Simulation summary

| crystal | case | functional | remark | smallest-magnitude ¹⁹F HFC tensor principal component [MHz] | ¹⁹F principal hyperfine coupling constant (intermediate in magnitude) [MHz] | principal value of A(¹⁹F) with the largest magnitude [MHz] | core-polarisation correction to a_iso(¹⁹F) [MHz] |
|---|---|---|---|---|---|---|---|
| m-HfO2 | F substituting for O next to F in an interstitial position, charge +1, spin 1/2, on the O site with 3 Hf at a mean 2.08 Å, about C1 symmetry, nucleus: F with 3 Hf at 2.15 to 2.43 Å and 1 F at 2.29 Å, part of the defect, 3.69 Å from the atom with the most spin | HSE06 | a lower, rearranged state exists; in a test radical the isotropic part was over 25% off the all-electron value | -1.77 | 2.10 | -3.66 | -0.70 |